Calculated properties

* trigonal Ga2Ni2LaMg (P-3m1), ε_biax = +1.6% in the (0001) plane: DFT (LDA) density of states within about 0.2 eV of the Fermi energy 0.622 states/eV per atom, elastic strain energy 5.561 meV per atom, mean in-plane stress σ∥ (positive = tensile) 3.332 GPa
* hexagonal Zr2Si (P-62m): LAK density of states within about 0.2 eV of the Fermi energy 0.549 states/eV per atom
* tetragonal Ag4Pd4Mg (I4/mmm), ε_biax = +3% in the (110) plane: mTASK density of states within about 0.2 eV of the Fermi energy 0.284 states/eV per atom
* IrCo8 (I4/mmm), at 16 GPa: vdW-DF-cx density of states within about 0.2 eV of the Fermi energy 1.485 states/eV per atom, spin polarisation near the Fermi level -17.06 %, highest spin magnetic moment among all atomic sites 1.415 μ_B
* orthorhombic AlNb4 (Fmmm), under uniaxial strain of +0.75% in the [001] direction: DFT-PBEsol density of states within about 0.2 eV of the Fermi energy 0.963 states/eV per atom, elastic strain energy 0.526 meV per atom, uniaxial tensile stress (negative in compression) 1.323 GPa
* δ-SnAu: LAK density of states within about 0.2 eV of the Fermi energy 0.327 states/eV per atom, Fermi velocity averaged over the Fermi surface 12.03 10⁵ m/s
* MgAu2Ga (Fm-3m): DFT (LDA) density of states within about 0.2 eV of the Fermi energy 0.299 states/eV per atom, Fermi velocity averaged over the Fermi surface 10.47 10⁵ m/s
* tetragonal Mo2CrSiN2 (P4mm): DFT (LDA) density of states within about 0.2 eV of the Fermi energy 0.490 states/eV per atom
* monoclinic Sn2Cd3Se2Te3 (C2/m): HISS density of states within about 0.2 eV of the Fermi energy 0.030 states/eV per atom
* tetragonal In2Ag4YCe (P4/mmm): DFT-PBEsol (remark: doubtful) density of states within about 0.2 eV of the Fermi energy 1.150 states/eV per atom, highest spin magnetic moment among all atomic sites 0.669 μ_B
* orthorhombic RuFe2Sc3Si3 (Amm2), -3.6% (001) biaxial strain, out-of-plane dimension fixed: DFT-PBEsol density of states within about 0.2 eV of the Fermi energy 0.409 states/eV per atom, spin polarisation near the Fermi level 16.24 %, highest spin magnetic moment among all atomic sites 0.254 μ_B, elastic strain energy 46.37 meV per atom, mean in-plane stress σ∥ (positive = tensile) -15.28 GPa
* tetragonal Pd2CaGeSi (P4/nmm): DFT (r2SCAN) density of states within about 0.2 eV of the Fermi energy 0.430 states/eV per atom